First-principles data

Compound	Case	Theory	Remark	Result
perovskite SrTiO3 with 2 Al for Ti and 1 O vacancy in 4 formula units	lowest arrangement found, stress-free, space group P4/mmm, pseudocubic axes a ≤ b ≤ c, single domain at 0 K and fixed strain	PBEsol	the same calculation in r2SCAN+rVV10 missed its lab check; omits the quantum motion that keeps real SrTiO3 non-polar	directionally averaged static relative permittivity ε_r 52.6; static ε_r (E ∥ a) 35.0; static relative permittivity along the b axis 35.0; zero-frequency relative permittivity for E ∥ c 87.7
perovskite CaTiO3 with 6 Sn for Ti in 8 formula units	one quasi-random cell, stress-free, space group P21, pseudocubic axes a ≤ b ≤ c, single domain at 0 K and fixed strain	r²SCAN+rVV10 with PBEsol's Born charges and ε∞	this method missed its lab check; r2SCAN+rVV10 overestimates undoped CaTiO3's permittivity	directionally averaged static relative permittivity ε_r 21.8; static ε_r (E ∥ a) 26.3; static relative permittivity along the b axis 19.4; zero-frequency relative permittivity for E ∥ c 19.8
Hf0.5Zr0.5O2:Sr (Pca2₁, 3.12% cation-site substitution, 1.56% of O sites vacant for charge balance)	(111) film, biaxial strain ε = -3%, one quasi-random cation arrangement in a Zr16Hf15SrO63 cell	r²SCAN+rVV10	not checked against measurements	average low-frequency dielectric constant at constant strain 22.3; static relative permittivity ε_r along the film normal at constant strain 24.1; ⟨ε_∞⟩ 4.87; static dielectric constant along the long a axis at fixed strain 18.9; ε_22(0), electronic plus ionic, at fixed strain 22.2; κ along the polar axis c (static, fixed strain) 25.7
perovskite-type KTaO3	(001) film at +3% biaxial strain, space group Amm2, pseudocubic axes a ≤ b, single domain at 0 K and fixed strain	PBEsol	the same calculation in r2SCAN+rVV10 missed its lab check; the soft mode is very sensitive to the pseudopotentials	directionally averaged static relative permittivity ε_r 28.6; out-of-plane static κ 36.7; static ε_r (E ∥ a) 24.5; static relative permittivity along the b axis 24.6; zero-frequency relative permittivity for E ∥ c 36.7
polar orthorhombic (Pca21) ZrO2 with La on 6.25% of the cation sites and Ta on 6.25% of the cation sites	(001) film at 0% biaxial strain, one quasi-random Zr28La2Ta2O64 cell	r2SCAN	not checked against measurements	average low-frequency dielectric constant at constant strain 28.1; static relative permittivity ε_r along the film normal at constant strain 30.4; ⟨ε_∞⟩ 5.05; static dielectric constant along the long a axis at fixed strain 23.2; ε_22(0), electronic plus ionic, at fixed strain 30.8; κ along the polar axis c (static, fixed strain) 30.4
tetragonal (P42/nmc) Hf0.5Zr0.5O2:V,N with V at a cation-site fraction of 12.5% and N at an anion-site fraction of 6.25%	zero stress, one Hf14Zr14V4O60N4 special quasirandom structure (SQS)	r2SCAN	the same calculation in r2SCAN+rVV10 missed its lab check; the tetragonal cell is distorted, and is tetragonal only on average	average low-frequency dielectric constant at constant strain 37.8; minimum principal static dielectric constant (clamped, constant strain) 20.4; intermediate principal static dielectric constant (strain-clamped) 41.6; maximum principal value of the clamped static dielectric tensor (constant strain) 51.4
Ti-substituted HfO2 with the tetragonal P42/nmc structure and an Ti cation fraction of 6.25%	epitaxially strained to the (111) plane of the polar phase at +1% biaxial strain, in its own lowest-energy orientation, single Hf30Ti2O64 SQS	LDA	the same calculation in r2SCAN+rVV10 missed its lab check; the tetragonal cell is distorted, and is tetragonal only on average	average low-frequency dielectric constant at constant strain 46.1; zero-frequency out-of-plane permittivity, strain-clamped, with the fourfold axis roughly 55° from the film normal 42.9; minimum principal static dielectric constant (clamped, constant strain) 19.5; intermediate principal static dielectric constant (strain-clamped) 55.4; maximum principal value of the clamped static dielectric tensor (constant strain) 63.3
scandium-doped HfO2, monoclinic P21/c polymorph, 18.8% cation-site substitution, 4.69% of O sites vacant as compensation	zero stress, one Hf26Sc6O61 special quasirandom structure (SQS)	r2SCAN	-	average low-frequency dielectric constant at constant strain 16.8; minimum principal static dielectric constant (clamped, constant strain) 14.5; intermediate principal static dielectric constant (strain-clamped) 17.3; maximum principal value of the clamped static dielectric tensor (constant strain) 18.6
P42/nmc-phase ZrO2 whose cation sites are 18.8% Sc and whose O sites are 4.69% vacant, the vacancies compensating the dopant	zero stress, one Zr26Sc6O61 special quasirandom structure (SQS)	PBEsol	the same calculation in r2SCAN+rVV10 missed its lab check	average low-frequency dielectric constant at constant strain 31.3; minimum principal static dielectric constant (clamped, constant strain) 26.0; intermediate principal static dielectric constant (strain-clamped) 32.2; maximum principal value of the clamped static dielectric tensor (constant strain) 35.6
dysprosium-doped Hf0.5Zr0.5O2, monoclinic P21/c polymorph, 6.25% cation-site substitution, 1.56% of O sites vacant as compensation	zero stress, one Hf15Zr15Dy2O63 special quasirandom structure (SQS)	r2SCAN	-	average low-frequency dielectric constant at constant strain 18.5; minimum principal static dielectric constant (clamped, constant strain) 15.8; intermediate principal static dielectric constant (strain-clamped) 19.1; maximum principal value of the clamped static dielectric tensor (constant strain) 20.7
Sn-substituted ZrO2 with the tetragonal P42/nmc structure and an Sn cation fraction of 37.5%	zero stress, one Zr20Sn12O64 special quasirandom structure (SQS)	HSE06	the same calculation in r2SCAN+rVV10 missed its lab check; the tetragonal cell is distorted, and is tetragonal only on average; functionals disagree widely	average low-frequency dielectric constant at constant strain 41.0; minimum principal static dielectric constant (clamped, constant strain) 15.8; intermediate principal static dielectric constant (strain-clamped) 49.6; maximum principal value of the clamped static dielectric tensor (constant strain) 57.5
monoclinic (P21/c) Hf0.5Zr0.5O2 with uncompensated vacancies on 1.56% of the O sites	stress-free, one quasi-random Hf16Zr16O63 cell	r2SCAN	not checked against measurements	average low-frequency dielectric constant at constant strain 18.8; ⟨ε_∞⟩ 4.87; minimum principal static dielectric constant (clamped, constant strain) 15.4; intermediate principal static dielectric constant (strain-clamped) 19.5; maximum principal value of the clamped static dielectric tensor (constant strain) 21.5
P42/nmc-phase HfO2 whose cation sites are 6.25% Gd and whose O sites are 1.56% vacant, the vacancies compensating the dopant	epitaxially strained to the (111) plane of the polar phase at +1% biaxial strain, in its own lowest-energy orientation, single Hf30Gd2O63 SQS	LDA	the same calculation in r2SCAN+rVV10 missed its lab check; the tetragonal cell is distorted, and is tetragonal only on average	average low-frequency dielectric constant at constant strain 30.7; zero-frequency out-of-plane permittivity, strain-clamped, with the fourfold axis roughly 55° from the film normal 26.4; minimum principal static dielectric constant (clamped, constant strain) 20.5; intermediate principal static dielectric constant (strain-clamped) 31.1; maximum principal value of the clamped static dielectric tensor (constant strain) 40.4
rutile TiO2 with 1 Ti replaced by Mg and 2 by Ta in a supercell of 8 formula units	energetically preferred among the configurations studied, no residual stress, space group No. 44 (Imm2), a ≤ b (ideal rutile host axes), monodomain at 0 K with strain held fixed	LDA	the same calculation in r2SCAN+rVV10 missed its lab check; functionals disagree on how polar it is; the cell is polar, so this may be a frozen ferroelectric's response; undoped rutile TiO2 comes out much too soft	directionally averaged static relative permittivity ε_r 239; static ε_r (E ∥ a) 288; static relative permittivity along the b axis 288; zero-frequency relative permittivity for E ∥ c 141
iron-doped Hf0.5Zr0.5O2, monoclinic P21/c polymorph, 6.25% cation-site substitution, 1.56% of O sites vacant as compensation	zero stress, one Hf15Zr15Fe2O63 special quasirandom structure (SQS)	r²SCAN+rVV10	-	average low-frequency dielectric constant at constant strain 18.8; minimum principal static dielectric constant (clamped, constant strain) 15.9; intermediate principal static dielectric constant (strain-clamped) 19.7; maximum principal value of the clamped static dielectric tensor (constant strain) 20.9
erbium-doped ZrO2, monoclinic P21/c polymorph, 6.25% cation-site substitution, 1.56% of O sites vacant as compensation	epitaxially strained to the (001) plane of the polar phase at +2% biaxial strain, in its own lowest-energy orientation, single Zr30Er2O63 SQS	PBEsol	not checked against measurements	average low-frequency dielectric constant at constant strain 20.0; static relative permittivity perpendicular to the film, strain fixed, long and twofold axes in-plane 22.4; ⟨ε_∞⟩ 5.18; minimum principal static dielectric constant (clamped, constant strain) 17.3; intermediate principal static dielectric constant (strain-clamped) 20.3; maximum principal value of the clamped static dielectric tensor (constant strain) 22.5
monoclinic Hf0.5Zr0.5O2, space group P21/c, with Ti substituted on 6.25% of the cation sublattice	epitaxially strained to the (001) plane of the polar phase at -1% biaxial strain, in its own lowest-energy orientation, single Hf15Zr15Ti2O64 SQS	r2SCAN	not checked against measurements	average low-frequency dielectric constant at constant strain 19.7; strain-clamped static relative permittivity normal to the film, longest cell axis out of plane and unique twofold axis in plane 16.3; ⟨ε_∞⟩ 4.85; minimum principal static dielectric constant (clamped, constant strain) 15.8; intermediate principal static dielectric constant (strain-clamped) 21.3; maximum principal value of the clamped static dielectric tensor (constant strain) 21.9
P42/nmc-phase Hf0.5Zr0.5O2 whose cation sites are 6.25% Lu and whose O sites are 1.56% vacant, the vacancies compensating the dopant	epitaxially strained to the (001) plane of the polar phase at 0% biaxial strain, in its own lowest-energy orientation, single Hf15Zr15Lu2O63 SQS	PBEsol	the same calculation in r2SCAN+rVV10 missed its lab check; the tetragonal cell is distorted, and is tetragonal only on average	average low-frequency dielectric constant at constant strain 39.2; static permittivity normal to the film at fixed strain, with its fourfold axis in the film's plane 42.3; minimum principal static dielectric constant (clamped, constant strain) 21.8; intermediate principal static dielectric constant (strain-clamped) 39.2; maximum principal value of the clamped static dielectric tensor (constant strain) 56.5
Sc-W co-doped m-HfO2 (P21/c), 6.25 cat% Sc and 3.12 cat% W	zero stress, one Hf29Sc2WO64 special quasirandom structure (SQS)	r²SCAN+rVV10	-	average low-frequency dielectric constant at constant strain 17.9; minimum principal static dielectric constant (clamped, constant strain) 14.5; intermediate principal static dielectric constant (strain-clamped) 18.6; maximum principal value of the clamped static dielectric tensor (constant strain) 20.5
tetragonal (P42/nmc) Hf0.5Zr0.5O2 with Gd on 12.5% of the cation sites, Ge on 6.25% of the cation sites and compensating vacancies on 3.12% of the O sites	stress-free, one quasi-random Hf13Zr13Gd4Ge2O62 cell	r2SCAN	the same calculation in r2SCAN+rVV10 missed its lab check; the tetragonal cell is distorted, and is tetragonal only on average	average low-frequency dielectric constant at constant strain 33.3; minimum principal static dielectric constant (clamped, constant strain) 25.2; intermediate principal static dielectric constant (strain-clamped) 35.2; maximum principal value of the clamped static dielectric tensor (constant strain) 39.5
(Gd, Nb)-codoped t-HfO2 (P42/nmc) with dopants on 3.12% and 3.12% of cation sites, respectively	zero stress, one Hf30GdNbO64 special quasirandom structure (SQS)	PBEsol	the same calculation in r2SCAN+rVV10 missed its lab check	average low-frequency dielectric constant at constant strain 77.8; minimum principal static dielectric constant (clamped, constant strain) 19.0; intermediate principal static dielectric constant (strain-clamped) 98.8; maximum principal value of the clamped static dielectric tensor (constant strain) 115.7
rutile TiO2 with 2 Ti replaced by Al and 1 oxygen vacancy in a supercell of 8 formula units	most stable structure found, P1 symmetry, monodomain (101) film epitaxially constrained to SnO2, axes referred to ideal rutile, evaluated at fixed strain and 0 K	r²SCAN+rVV10 with PBEsol's Born charges and ε∞	this method missed its lab check; the cell is polar, so this may be a frozen ferroelectric's response; undoped rutile TiO2 comes out much too soft	directionally averaged static relative permittivity ε_r 63.0; out-of-plane static κ 74.6; static ε_r (E ∥ a) 36.1; static relative permittivity along the b axis 40.2; zero-frequency relative permittivity for E ∥ c 113
HfO2:Mg (Pca2₁, 3.12% cation-site substitution, 1.56% of O sites vacant for charge balance)	(001) film, biaxial strain ε = -1%, one quasi-random cation arrangement in a Hf31MgO63 cell	r²SCAN+rVV10	not checked against measurements	average low-frequency dielectric constant at constant strain 20.0; static relative permittivity ε_r along the film normal at constant strain 21.2; ⟨ε_∞⟩ 4.67; static dielectric constant along the long a axis at fixed strain 17.8; ε_22(0), electronic plus ionic, at fixed strain 21.0; κ along the polar axis c (static, fixed strain) 21.2
SrTiO3–CaTiO3 perovskite superlattice with (110) orientation	1 and 1 cation planes in turn, stress-free, space group P42mc, pseudocubic axes a ≤ b, single domain at 0 K and fixed strain	PBEsol	the same calculation in r2SCAN+rVV10 missed its lab check; the cell is polar, so this may be a frozen ferroelectric's response; omits the quantum motion that keeps real SrTiO3 non-polar	directionally averaged static relative permittivity ε_r 122; static dielectric constant perpendicular to the layers 163; static ε_r (E ∥ a) 163; static relative permittivity along the b axis 163; zero-frequency relative permittivity for E ∥ c 39.5